Computed values

1. ScTiCu4Al2 (space group Fddd), neutral Cu vacancy, 32-atom cell: r2SCAN mean density of states in a window of roughly ±0.4 eV centred on E$_{F}$ 0.322 states/eV per atom
2. SnSb$_{3}$ (space group Pmm2, no. 25), neutral vacant Sb site (VSb) (next to 6 Sb), 32-atom cell: LDA mean density of states in a window of roughly ±0.4 eV centred on E$_{F}$ 0.482 states/eV per atom